Simulation summary

clean Co(0001), ordered monolayer of the sulfonic acid C6H6O3S (R-SO3H → RSO3* + ½ H2, R = phenyl), 3.81 molecules per nm², 2 per cell by BEEF-vdW on rev-vdW-DF2 geometries (remark: not checked against measurements) → monolayer formation energy per molecule from the uncoated substrate and the vapor (negative values favorable) -1.18 eV, surface work function prior to functionalisation 5.14 eV
aqueous cleavage of the Si-Ge bond of Si(OH)-Ge at a corner of a ten-atom cage cut from silicon and capped with H, as on a (111) face, with Si elsewhere (a cluster model of SiGe) by water, 3 further explicit waters, in pure water, direct path with no adduct by r2SCAN-D4/SMD//B3LYP-D4 (remark: this method missed its lab check; in ωB97M-V/SMD it lies below a neighboring minimum, so is no barrier from that side) → first-step Gibbs energy barrier relative to the infinitely separated reactants (Si–O bond making, Si–Ge bond breaking and H transfer, 25 °C) 56.7 kJ/mol
a-SiO2 terminated by OH at an areal density of 4.1 nm⁻², band of the Si-O stretch of OH bonded to Si (mixed with the antisymmetric Si-O stretch of O bonded to two Si; the lower in wavenumber of 2 such; 2 modes per cell) at the reacting site after the step O-H* + O-SiMe2(NMe2)* → (O)2SiMe2* + HNMe2 (earlier: SiMe2(NMe2)2 binds at O-H and loses NMe2 as HNMe2), 1.5 nm² cell by r2SCAN+rVV10 (remark: such values missed their lab check in r2SCAN+rVV10; one small patch, and a learned potential made the glass; the product may have lower forms) → lowest harmonic frequency in the band 964 1/cm, highest harmonic frequency in the band 984 1/cm
isolated N adatom on the bare TiC(100) surface by RPBE (remark: the same calculation in r2SCAN+rVV10 missed its lab check on barriers) → hopping barrier along the easiest diffusion direction 0.830 eV
bare β-Si3N4(0001), band of the C-H stretch of CH3 bonded to two Si (the 2nd highest in wavenumber of 3 such; one mode per cell) at the reacting site after the step SiMe3(NMe2) → SiMe3* + NMe2*, 1.5 nm² cell by PBEsol (remark: such values missed their lab check in r2SCAN+rVV10; the product may have lower forms) → ν̃_harm 2887 1/cm
the reaction TaCl5* → TaCl4* + Cl* on Al-terminated Al3Ta(110) precovered with 17.9 Ta per nm², 1.4 nm² cell by r2SCAN+rVV10//rev-vdW-DF2 (remark: the same calculation in rev-vdW-DF2 missed its lab check on clean surfaces' barriers; an adsorbed state may be short-lived; it may split as it lands; further bonds break past the saddle) → ETS − EIS, with the adsorbed reactant as initial state 0.01 eV
cubic Y2O3 (space group Ia-3, no. 206), Si-Hf pair (Si_Y–Hf_Y), charge 0, on the Y site with 6 O at 2.25 to 2.33 Å, atom: Hf with 6 O at 2.03 to 2.23 Å, part of the defect by HSE06 ΔSCF on r2SCAN geometries (remark: such values missed their lab check, which had only other elements; the frozen core may make Hf's shifts 10 to 20% too large) → ΔEB(Hf 4f) relative to Hf_Y (q = +1) -0.63 eV
O-site N dopant in amorphous InGaZnO (In/Ga/Zn = 2/2/1), at an O site originally bonded to Ga at 1.85 Å, Ga at 1.86 Å, In at 2.25 Å by r2SCAN (remark: a learned potential made the glass; not checked against measurements, and a related check on crystals missed; a single hole may be bound too weakly; one site in one model) → trap depth Ec − Et (0/+1) 0.40 eV, trap level Et − Ev (0/+1) 0.89 eV
m-ZrO2, Sr-C pair (Sr_Zr–C_O), charge +1, spin 1/2, on the O site with 3 Zr at a mean 2.09 Å, about C1 symmetry, nucleus: Zr with 7 O at 2.02 to 2.42 Å and 1 C at 2.77 Å, 2.77 Å from the atom with the most spin by HSE06 (remark: this charge is never the stable one; the isotropic part lacks core polarization) → b(⁹¹Zr) (axial hf coupling, A∥ = a + 2b) -1.59 MHz
Al7BN8 (space group Cm), Cd on B's site, an ordered alloy by DD-RSH-CAM (remark: a charge may not be stable; this method missed its lab check) → trap level Et − Ev (0/+1) 0.53 eV, trap depth Ec − Et (0/+1) 5.37 eV, trap level Et − Ev (−1/0) 1.22 eV, trap depth Ec − Et (−1/0) 4.67 eV
fourth transition state (TS4) of water attack, assisted by H3PO4, on the Si-N bond of the silicon nitride model cluster SiF3-NHSi(NH2)3 in aqueous solution, 3 further explicit waters, etchant at 1 mol/L, associative path; at this point: Si-N breaks by ωB97M-V/SMD//B3LYP-D4 → Si–N(leaving group) Wiberg bond index 0.25, charge of the central Si in Knizia's intrinsic atomic orbital scheme 2.04 e, leaving N atom charge (IAO) -0.99 e
cubic GaAs, Cl-for-As substitution (Cl_As), charge 0, C2v symmetry, atom: the defect's Cl, with 4 Ga as neighbours by RPBE at r2SCAN's lattice → Einstein frequency along the stiffest axis (all other atoms fixed, 64-site supercell, single k-point) 209 1/cm
ZnO(0001) (wurtzite, hydroxylated, 5.6 bridging OH/nm²), surface Zn atom (bonded to 3 O, and to F of the adsorbate; 1.5 Å below the adsorbate-free surface's top heavy atom) beside intact adsorbed BF3, coverage 0.92 per nm² by r2SCAN ΔSCF on r2SCAN+rVV10 geometries (remark: its lab check passed, but had no case like this; the slab has an unscreened polarization field; a bond of the surface opens) → relaxation contribution to the Zn 2p3/2 chemical shift with respect to the substrate peak 0.26 eV
reaction AlH3(N(CH3)3)* → AlH3* + N(CH3)3* on Ru(0001) precovered with 3.1 Me-amd per nm², 1.59 nm² cell, Me-amd: N,N'-dimethylacetamidinate by RPBE//rev-vdW-DF2 (remark: the barrier may be too high, as the path starts above the reactants' lowest state) → TS energy vs. gas-phase reactant 1.11 eV
single Pd adatom at a close-packed step of Ag(100) by transition-state theory on RPBE with r2SCAN+rVV10's prefactor (remark: the same calculation in r2SCAN+rVV10 missed its lab check on barriers) → rate constant k(25 °C) per path for terrace hops 5.8 s⁻¹, rate constant k(100 °C) per path for terrace hops 1300 s⁻¹, rate constant k(250 °C) per path for terrace hops 630000 s⁻¹, rate constant k(400 °C) per path for terrace hops 1.9e+07 s⁻¹
one W adatom on freestanding monolayer h-BN with a ring vacancy of six atoms whose 6 edge atoms each bear one H, where it lands by r2SCAN+rVV10 → shortest W–H interatomic distance 2.47 Å
F-terminated Si(100)-(2×1) (one F per dimer atom), F atom (bonded to Si of the surface; one of 3 alike) of reacted ClF3 (split into Cl (on Si) and 3 × F (on Si)), coverage 0.85 per nm² by HSE06 ΔSCF on r2SCAN+rVV10 geometries (remark: other products may be lower) → F 1s BE (vs. E_vac of the adsorbate-free surface, one-point calibration to experiment) 692.29 eV
interstitial O in amorphous In-Ga oxide (In:Ga = 2:1), at a site where it rests at charge 0 as a peroxide ion, with O bonded to Ga at 1.92 Å, In at 2.18 Å, and O bonded to In at 2.15 Å, In at 2.26 Å, Fermi level at the conduction band minimum, against ½O2 by r2SCAN (remark: a learned potential made the glass; not checked against measurements, and a related check on crystals missed; a single hole may be bound too weakly; one site in one model) → energy required to form the defect in charge state -1 0.35 eV
CuAu-ordered GaAlAs2, Nb-for-Al substitution (Nb_Al), an ordered alloy, with the pure elements as reservoirs by r2SCAN with HSE06 band edges (remark: not checked against measurements) → defect formation energy at mid-gap 2.05 eV, stable charge state q at midgap EF 0.00 e
aqueous-phase [Rh(NO3)(H2O)5]2+, octahedral, singlet, ligand bound by 1 O; ligand, in any protonation state: nitrate by ωB97M-V/SMD//B3LYP-D4 with 12 explicit outer waters → net IAO charge on the outer-sphere waters 0.76 e
the reactant complex of the gas-phase protolysis SiH(N(CH3)2)3 + HCOOH → SiH(N(CH3)2)2(OCHO) + HN(CH3)2, singlet by PW6B95-D3(BJ)//ωB97X-D3(BJ) (remark: not checked against measurements) → enthalpy change from the free reactants at 298 K -40.7 kJ/mol
bare β-Ga2O3(010) slab, etch step *OH + *OH → *O + H2O(g) (H2O forming from OH and a neighbouring OH; once the site has reacted with 2 HF), 1.37 nm² cell by rev-vdW-DF2//r2SCAN+rVV10 (remark: not checked against measurements; a better way to the gas may need less; a higher saddle may lie on the way; the initial surface may have a lower form; the saddle covers only a later part of the step; the surface is metastable, as it has a lower form) → effective barrier (largest energy rise from an earlier to a later state along the pathway, including desorption) 2.60 eV
rock-salt MgO, Sb-for-Mg substitution (Sb_Mg), charge -1, no free-carrier scattering, 1e20 defects/cm³ by PBEsol (partly with r2SCAN force constants) + T-matrix and Boltzmann transport (remark: the same calculation in r2SCAN missed its lab check on dopants that give free carriers; the defect's scattering is probably a little low; may not be converged in the phonon mesh) → phonon thermal conductivity at 200 K 27.6 W/m-K, phonon thermal conductivity at 400 K 20.8 W/m-K, phonon thermal conductivity at 600 K 15.3 W/m-K
gas-phase dissociative ionization e⁻ + AlMe(NMe2)2 → AlMe(NMe2) + NMe2⁺ (rearranged) + 2 e⁻ by B2GP-PLYP-D3(BJ)//ωB97X-D3(BJ) (remark: not checked against measurements) → thermochemical onset at 0 K 9.65 eV
AlF3, primary knock-on fluorine atom, α-AlF3 structure, bonded to 2 Al, 176-atom cell at 0 K, kicked about 3° off the line of one of its bonds, away from that neighbour, 29° from pointing at a bonded neighbour, 57° from the c axis, on a line that passes 0.8 Å from the F atom 5.0 Å ahead by r2SCAN molecular dynamics (remark: not checked against measurements; from the kinematics of one head-on collision with a free atom) → kinematic threshold energy Eth of incident Xe ions for any lasting lattice damage 84.7 eV, minimum incident electron energy to transfer the threshold displacement energy (any surviving defect) 258 keV
water attack with Si–N bond rupture, facilitated by H3PO4 in aqueous solution, on SiH-NH at a corner of the Si4(NH)6 cage (a silicon nitride cluster with H on all other corners), 3 further explicit waters, etchant at 1 mol/L, associative path by ωB97M-V/SMD//B3LYP-D4 (remark: this method missed its lab check; no saddle was found, so a constrained structure stands in for it) → ΔG of TS1 for Si-O bond formation at 25 °C with respect to the separate reactants 8.6 kJ/mol
the gas-phase protolysis MnCp2 + CH3C(O)OH → Mn(CH3C(O)O)Cp + CpH by ωB97M-V//ωB97X-D3(BJ) (remark: this method missed its lab check on activation energies; a ground state's spin is unsure) → activation enthalpy at 298 K (from separated reactants, sextet path) -1.2 kJ/mol
the reaction CH3CH2OH* + O* → CH3CH2O* + OH* on Mo(110) precovered with 10.7 O per nm², 1.12 nm² cell by harmonic transition-state theory on rev-vdW-DF2 (remark: this method missed its lab check on clean surfaces' barriers; the layer has a lower arrangement that the search missed; the layer rearranges into a higher form than its reference, and a lower one may exist) → log10 of the forward reaction rate per site in s⁻¹ at unit coverages and 200 °C 6.8, log10 of the forward reaction rate per site in s⁻¹ at unit coverages and 300 °C 7.8, log10 of the forward reaction rate per site in s⁻¹ at unit coverages and 400 °C 8.5, common logarithm of the rate constant of the back reaction in s⁻¹ per site, at 300 °C and unit coverages 2.4
amorphous InGaZnO_x (In/Ga/Zn molar ratio 1/3/6), O atom (neighbours Ga at 1.82 Å (which has 4 O), Ga at 1.90 Å (3 O), Zn at 1.97 Å (4 O); 2.62 Å from the defect) at an O vacancy holding one H (charge +1; as H on metal; the missing O was bonded to 1 Ga and 2 Zn; nearest metals Zn at 1.8 Å, Ga at 1.8 Å, Ga at 2.8 Å, Zn at 2.9 Å and Zn at 3.4 Å) by LAK ΔSCF on r2SCAN geometries (remark: not checked against measurements; a learned potential made the glass; without the cell's charged background, about 0.2 eV higher per unit of positive charge) → O 1s XPS binding energy shift vs. the mean over O atoms in the defect-free film -0.06 eV
antiferrodistortive SrTiO3, Mn-for-Ti substitution (Mn_Ti), charge -1, spin 2, about C1 symmetry, nucleus: O with 1 Mn at 1.92 Å, 1 Ti at 1.96 Å and 4 Sr at 2.70 to 2.79 Å, 1.92 Å from the atom with the most spin by PBEsol on HSE06 geometries (remark: some of the distortion may be the host's own) → isotropic hyperfine parameter a for ¹⁷O -0.36 MHz, axial component of the ¹⁷O hyperfine tensor, (A∥ − A_iso)/2 1.67 MHz, e²qQ/h for ¹⁷O -2.92 MHz, ∫(ρ↑ − ρ↓) dV over the atom's Voronoi cell 0.043 electrons
clean Ta(110), surface Ta atom (bonded to 10 Ta, and to Cl of the adsorbate; 0.1 Å above the adsorbate-free surface's top heavy atom; one of 5 alike) beside reacted TaCl5 (split into Cl3Ta (on Ta) and 2 × Cl (on Ta)), coverage 0.81 per nm² by RPBE ΔSCF on r2SCAN+rVV10 geometries (remark: its lab check passed, but had no case like this; other products may be lower) → BE(Ta 4f7/2) relative to the Fermi edge with single-line experimental calibration 22.05 eV, Ta 4f7/2 BE shift from the substrate signal 0.49 eV
W diffusion along the Σ7 (321)[-111] symmetric tilt grain boundary in fcc Ir by PBEsol (remark: the same calculation in r2SCAN missed its lab check) → E(substitutional W) − E(most stable W state there) 0.00 eV, energy of the W–vacancy complex on Ir sites above the most stable W configuration there 1.45 eV